First-principles data

CoSb2O6 (space group P321) by r2SCAN+U -> electron effective mass 0.23 m_0
TlCaTeBr (space group R3m, rhombohedral) by r2SCAN+rVV10 -> electron effective mass 1.30 m_0
barium magnesium titanium nitride BaMg₃TiN₄ (space group Cm, monoclinic) by DFT-r2SCAN -> electron effective mass 1.50 m_0
ordered Cs₀.₅Li₀.₅BCl₄ (space group R3̄, rhombohedral) by r2SCAN+rVV10 -> electron effective mass 2.00 m_0
Ca2LuBiO6 (space group P21/c) by DFT-r2SCAN -> electron effective mass 0.73 m_0
Sr₃Si₈P₁₄ (space group P2₁/c, monoclinic) by DFT-r2SCAN -> electron effective mass 0.98 m_0
barium zirconium selenide BaZrSe₃ (space group Pnma, orthorhombic) by r2SCAN+rVV10 -> electron effective mass 0.73 m_0
Rb2SiF6 (space group P63mc) by DFT-r2SCAN -> electron effective mass 0.52 m_0
Rb2ZnPdF6 (space group Fm-3m) by DFT-r2SCAN -> electron effective mass 2.60 m_0
Rb₂MgGeTe₄ (space group I4̄2m, tetragonal) by r2SCAN+rVV10 -> electron effective mass 0.42 m_0
sodium chromium fluoride Na₃CrF₆ (space group P2₁/c, monoclinic) by r2SCAN+U -> electron effective mass 16.00 m_0
thallium cerium neptunium selenide Tl₂CeNpSe₄ (space group P2/m, monoclinic) by r2SCAN+rVV10 -> electron effective mass 9.80 m_0
europium gold oxide Eu₃AuO₆ (space group P1̄, triclinic) by DFT-r2SCAN -> electron effective mass 27.00 m_0
sodium beryllium fluoride NaBeF₃ (space group C2/c, monoclinic) by DFT-r2SCAN -> electron effective mass 0.62 m_0
lithium aluminum chromium oxide Li₄AlCr₃O₈ (space group P2/m, monoclinic) by r2SCAN+U -> electron effective mass 6.40 m_0
Sr4OBr6 (space group P63mc) by r2SCAN+rVV10 -> electron effective mass 0.32 m_0